Calculated properties

4H-SiC (space group P63mc), C on Si's site next to interstitial C, 4H polytype, charge -1, spin 1/2, on the quasi-cubic site of Si, about Cs symmetry, nucleus: C with 4 Si at 1.86 to 1.89 Å, 4.29 Å from the atom with the most spin, mean of 2 alike; r2SCAN on HSE06 geometries (remark: in a test radical the isotropic part was over 25% off the all-electron value); isotropic ¹³C hyperfine coupling a: 11.1 MHz; axial ¹³C hyperfine coupling b (A∥ = a + 2b): 1.08 MHz
C (carbon) (space group Fd-3m), substitutional iron impurity (Fe_C), charge -1, spin 1/2, about C3v symmetry, nucleus: C with 3 C at 1.49 to 1.52 Å and 1 Fe at 1.75 Å, 1.75 Å from the atom with the most spin, mean of 3 alike; r2SCAN on HSE06 geometries (remark: in a test radical the isotropic part was over 25% off the all-electron value); isotropic ¹³C hyperfine coupling a: -10.9 MHz; axial ¹³C hyperfine coupling b (A∥ = a + 2b): 1.45 MHz